DFT results

compound & symmetry & case & method & remark & result \\
\hline
Nb2FePtSn2 & I-42d & neutral Nb-on-Fe antisite, 24-atom cell & vdW-DF-cx & doubtful: the moment doesn't fit the electron count, so bands are partly filled on this k-mesh & M_tot per cell 1.349 Bohr magnetons; largest atomic spin magnetic moment 0.244 Bohr magnetons \\
tetragonal PbMg₄P₂As₂ & No. 123 & neutral Pb self-interstitial, 36-atom supercell & r2SCAN+rVV10 & - & electronic density of states near the Fermi level (within about 0.4 eV) 0.397 states/eV per atom \\
monoclinic Pt₂La₂Ge₃ & No. 11 & La-site Y (9-fold site), sublattice concentration 1/8 & rev-vdW-DF2 & doubtful: it includes the strain energy of another functional's geometry & substitutional energy 0.46 eV \\
rock-salt MgSe & Fm-3m & Ca substituting for Mg, 1 in 27 & PET-OMat-S (machine-learned potential) & - & substitutional energy -1.35 eV \\
Zr6RhBi2 & P-62m & Pb substituting for Bi, 1 in 6 & r2SCAN & - & substitutional energy 0.40 eV \\
Ag2Zn8Ga & C2/m & (001) surface, 19.0 Å film & optPBE-vdW & - & theoretical energy band gap 0.00 eV \\
monoclinic SbP₅ & No. 8 & neutral P monovacancy (site 4 of 5), 60-atom supercell & rVV10 & - & theoretical HOMO-LUMO gap 0.000 eV \\
TaS2 & R-3m & Bi substituting for S (site 1 of 2), 1 in 16 & r2SCAN+D3(BJ) & - & electronic density of states near the Fermi level (within about 0.4 eV) 0.464 states/eV per atom \\
CaLa4Y & P4/mmm & (110) surface, 10.4 Å film & PET-MAD-S 1.6 (machine-learned potential) & - & surface energy σ 0.72 J m-2 \\
RuPtNi2Al4 & P4/mmm & Ag substituting for Pt, 1 in 4 & PBEsol & - & substitutional energy 2.23 eV \\
PtAuAl4 & P4/mmm & neutral Al vacancy, 24-atom cell, from the pure elements & r2SCAN & - & defect formation energy 2.04 eV \\
trigonal W₂S₃Se & No. 156 & W-site Ta (next to 3 S and 3 Se), 25% Ta doping & r2SCAN+D3(BJ) & doubtful: the moment doesn't fit the electron count, so bands are partly filled on this k-mesh & M_tot per cell 0.720 Bohr magnetons; largest atomic spin magnetic moment 0.404 Bohr magnetons \\
trigonal TeP₂O₆ClF & No. 143 & - & r2SCAN+rVV10 & - & ΔH_f -1.92 eV atom⁻¹ \\
monoclinic Sc₅Y₃C₂N₂S₄ & No. 8 & - & HISS & - & theoretical energy band gap 0.00 eV \\
PdNb2S6 & C2/m & Br substituting for S (site 2 of 3), 1 in 18 & mBEEF & - & electronic density of states near the Fermi level (within about 0.4 eV) 0.163 states/eV per atom \\
hexagonal Y₂PTe & No. 194 & - & PET-OMat-S (machine-learned potential) & - & C44 58.72 GPa; Voigt-Reuss-Hill Poisson ratio ν_VRH 0.237; polycrystalline longitudinal sound velocity 4.939 km s⁻¹; transverse acoustic velocity v_T in polycrystalline form 2.901 km s⁻¹; Debye temperature derived from elastic moduli 323.5 K \\
Be2C & Fm-3m & - & PBEsol & - & bulk modulus B 206 GPa \\
hexagonal In₂CoTi₆ & No. 189 & - & r2SCAN & - & electronic density of states near the Fermi level (within about 0.4 eV) 1.149 states/eV per atom \\
(110)-oriented tetragonal Au₂MgCa surface & No. 123 & 9.7 Å thick film & r2SCAN & - & theoretical energy band gap 0.00 eV \\
Sc₅GeS₄ & - & (110)-cut slab, film thickness ~12 Å, {210}-oriented with respect to the parent cubic axes, Lu in place of the outermost Sc & PBEsol & - & work function 2.58 eV \\
OsO₂Cl₂ & - & neutral Cl-on-Os antisite in a sheet, 20-site supercell, all Δμ = 0 relative to the elemental phases & SevenNet-l3i5 (machine-learned potential) & - & defect formation energy 9.39 eV \\
(010)-oriented orthorhombic NiCoAs surface & No. 62 & 3.5 Å thick film & MACE-MPA-0 (machine-learned potential) & - & surface energy σ 1.35 J m-2 \\
hexagonal V₂Cl₃Br₃ & No. 189 & vanadium-site Ti, 25% Ti doping & LDA & - & electronic density of states near the Fermi level (within about 0.4 eV) 0.652 states/eV per atom; spin polarisation of the electronic states near the Fermi level 66.19 %; M_tot per cell 5.936 Bohr magnetons; largest atomic spin magnetic moment 1.891 Bohr magnetons \\
Ca2Pd3Si & R-3m & Ge substituting for Si, 25% Ge & MS1 & - & electronic density of states near the Fermi level (within about 0.4 eV) 0.348 states/eV per atom \\